DFT results

1. single gas-phase pair of neutral F and Tl atoms, lowest state found, referenced to the free atoms: scalar-relativistic PBE0 (remark: not checked against measurements; lacks spin-orbit coupling, which matters here) energy relative to the separated atoms at R = 0.9 Å 136.5 eV, energy relative to the separated atoms at R = 1 Å 85.70 eV, energy relative to the separated atoms at R = 1.1 Å 53.15 eV, energy relative to the separated atoms at R = 1.2 Å 31.54 eV, energy relative to the separated atoms at R = 1.3 Å 17.39 eV, energy relative to the separated atoms at R = 1.4 Å 8.402 eV
2. single gas-phase pair of neutral Mg and Kr atoms, lowest state found, referenced to the free atoms: scalar-relativistic MP2 (remark: not checked against measurements) energy relative to the separated atoms at R = 3 Å 0.264 eV, energy relative to the separated atoms at R = 3.25 Å 0.134 eV, energy relative to the separated atoms at R = 3.5 Å 0.060 eV, energy relative to the separated atoms at R = 3.75 Å 0.021 eV